Calculated properties

Ca$_{2}$Rh$_{2}$GeSi (space group P4mm) was studied in r2SCAN, where its EFG V$_{zz}$ (Rh) equals -0.83 ×10²¹ V/m², its asymmetry parameter η of the Rh EFG tensor equals 0.66, its EFG V$_{zz}$ (Ge) equals -2.35 ×10²¹ V/m², its asymmetry parameter η of the Ge EFG tensor equals 0.00, its unsigned quadrupole coupling constant (QCC) of Ge equals 11.1 MHz and its highest nuclear quadrupole resonance frequency of germanium equals 1.85 MHz.
C$_{17}$H$_{16}$O$_{3}$S (space group P$\bar{1}$) was studied in HSE06, where its theoretical electronic band gap equals 3.9 eV.
Within r2SCAN, Ta$_{3}$Ru (space group Immm) is found to have an average volume per atom of 17 Å³/atom.
Sc$_{9}$Te$_{2}$ (space group Cmc2$_{1}$) was studied in r2SCAN, where its net magnetization equals 0.005 T and its DOS spin polarization at E$_{F}$ equals -1 %.